DFT results

tetragonal Ga4NAs2Sb (space group I-42m, No. 121)
functional: r²SCAN
mean electron effective mass: 0.05 electron masses

La6SbBi3As2 (space group C2)
functional: PET-OMAD-S (machine-learned potential)
formation energy: -1.07 eV per atom

InSbSnS (space group R3m), (11-20) surface, 7.1 Å film
functional: HSE06
theoretical smallest direct gap: 1.071 eV

Heusler ZrAu2In (space group Fm-3m, No. 225), neutral H in an interstitial position, 32 atoms/cell
functional: N12
density of states within about 0.4 eV of the Fermi level: 0.407 states/eV per atom

trigonal KCrOsO6 (space group P312, No. 149)
functional: PBEsol
remark: not the ground state; doubtful; without LO-TO splitting
highest zone-center phonon frequency: 730 cm⁻¹

orthorhombic Ti4InN2Se (space group Amm2, No. 38)
functional: r²SCAN
volume: 13.8 Å³ per atom

triclinic ZrCu2Zn10 (space group P-1, No. 2), Cd at the Zn position (10-fold site), site fraction 1/20
functional: r²SCAN
lattice constant a: 5.040 Å
lattice constant b: 6.581 Å
lattice constant c: 6.632 Å
mean distance from the doped site to its 10 nearest neighbours: 2.670 Å
change in volume per atom: 2.399 %

orthorhombic Ir8Ag5Rh (space group Amm2, No. 38)
functional: PBEsol
formation energy: 0.25 eV per atom

monoclinic EuLaI4 (space group C2/c, No. 15)
functional: r²SCAN
remark: doubtful
density of states within about 0.4 eV of the Fermi level: 0.356 states/eV per atom

cubic TaGe (space group P213, No. 198), Sn at the Ge position, site fraction 1/16
functional: r2SCAN+SOC
remark: doubtful: it includes the strain energy of another functional's geometry
substitution energy: 0.98 eV

tetragonal SrPbSe2 (space group P4/mmm, No. 123), (110) face, film thickness 15.4 Å
functional: r²SCAN
remark: doubtful
surface energy: 0.24 J/m²

AuCu2In (space group I-4m2), neutral In-on-Au antisite, 36-atom cell
functional: LDA
density of states within about 0.4 eV of the Fermi level: 0.256 states/eV per atom

CaIrGa3 (space group I4mm), neutral Ga vacancy (5-fold site), 25-atom cell
functional: PBEsol
density of states within about 0.4 eV of the Fermi level: 0.475 states/eV per atom

monoclinic CrSeI (space group P21/m, No. 11)
functional: rVV10
remark: doubtful
mean electron effective mass: 0.51 electron masses

orthorhombic AgPS (space group Pnma, No. 62), Se at the S position, site fraction 1/8
functional: GW (G₀W₀@r2SCAN)
theoretical widest gap near the Fermi level: 0.669 eV
theoretical gap between filled and empty levels: 0.669 eV

tetragonal Mn3Pd12Sb (space group P4/mmm, No. 123), neutral Mn vacancy (site 1 of 2), 32-atom supercell, elemental reference states
functional: MACE-MPA-0 (machine-learned potential)
formation energy: 2.06 eV